Calculated properties

We ran r2SCAN+D4+SOC on CuIn2Sb2 [P21/c] (remark: doubtful: it includes the strain energy of another functional's geometry) and found that its formation energy is 0.02 eV/atom.